formula, symmetry, functional, remark, magnetic moment [Bohr magnetons per atom]
CaTlCsO3, "Cmcm, No. 63", DFT-r2SCAN, -, 0.0
La2Ni3ZnSi4, P-4m2, DFT-r2SCAN, -, 0.0
orthorhombic Sr2Si, -, DFT-r2SCAN, -, 0.0
PdTe5, "P-3m1, No. 164", DFT-r2SCAN, -, 0.0
Be2Ca3Ge4, "C2/m, No. 12", DFT-r2SCAN, -, 0.0
iridarsenite (IrAs2), "P2_1/c, No. 14", HSEsol, -, 0.0
NbTi4N4, "C2/m, No. 12", DFT-r2SCAN, -, 0.0
As4Se3, "Pnma, No. 62", DFT-r2SCAN, -, 0.0
Ga3InO6, "Cm, No. 8", DFT-HSE06, -, 0.0
TlPdTm4, "F-43m, No. 216", DFT-r2SCAN, 4f moments left out, 0.0
CuVTi, "P4/nmm, No. 129", DFT-r2SCAN, -, 0.0
Sc7Ga2Te2, Imm2, DFT-PBEsol, -, 0.0
Hg2La, "P6/mmm, No. 191", r2SCAN+D4, -, 0.1
LiHg2, I4/mmm, DFT-r2SCAN, -, 0.0
K2ZrGe2O7, C2/c, DFT-r2SCAN, -, 0.0
Sb2SeS2, "R-3m, No. 166", HSE06+D3, -, 0.0
Sb2OSe2, "P4/nmm, No. 129", vdW-DF-cx, -, 0.0
ScGe, Cmcm, DFT-r2SCAN, -, 0.0
Ti4Se, "P2/c, No. 13", DFT-r2SCAN, -, 0.0
ReLi4O5, "I4/m, No. 87", DFT-r2SCAN, -, 0.0
CuPt2Zr, "Pmmn, No. 59", DFT-r2SCAN, -, 0.0
Al4Ti3Zr, "P4/mmm, No. 123", DFT-r2SCAN, the magnetic order is undecided, 0.0
SnHgK2Te4, "I-42m, No. 121", r2SCAN+rVV10, -, 0.0
CeRu4As12, Im-3, DFT-r2SCAN, -, 0.0
Cd5Au3Rb, "Cmcm, No. 63", DFT-r2SCAN, -, 0.0
K2CdC2O6, "R-3m, No. 166", DFT-r2SCAN, -, 0.0
Ag3AuO2, R-3m, DFT-r2SCAN, -, 0.0
IrSbS, Pca21, r2SCAN+rVV10, -, 0.0
Ga4Ca3O9, "Cmm2, No. 35", r2SCAN0, -, 0.0
FeCr4Hf9, "P6_3/mmc, No. 194", DFT-r2SCAN, -, 0.3
V2O3F, "Cmcm, No. 63", r2SCAN+U, -, 0.5
TiSiO4, "I4_1/amd, No. 141", DFT-r2SCAN, -, 0.0